Calculated properties

transition-state theory on rev-vdW-DF2//r2SCAN+rVV10 predicts that the reaction O-Ta(NMe2)4* + H2S → O-Ta(NMe2)3(SH)* + HNMe2 (co-reactant's ligand exchange; following O-H* + Ta(NMe2)5 → O-Ta(NMe2)4* + HNMe2; the grafted Ta is bonded to one O of the surface) on (101) surface of α-cristobalite SiO2 with 4.9 Q³ silanols per nm² (simulation cell of area 1.63 nm²) (remark: r2SCAN+rVV10 missed its lab check on barriers; a lower path may exist) has a lg(r/s⁻¹) per vacant site for reaction from the gas phase at 200 °C and 1 Torr of 4.7, a lg(r/s⁻¹) per vacant site for reaction from the gas phase at 300 °C and 1 Torr of 4.2, a lg(r/s⁻¹) per vacant site for reaction from the gas phase at 400 °C and 1 Torr of 3.9, a log10 of the first-order rate constant in s⁻¹ for barrier crossing from the adsorbed state at 100 °C of 10.4, a log10 of the first-order rate constant in s⁻¹ for barrier crossing from the adsorbed state at 200 °C of 10.6 and a log10 of the first-order rate constant in s⁻¹ for barrier crossing from the adsorbed state at 300 °C of 10.7.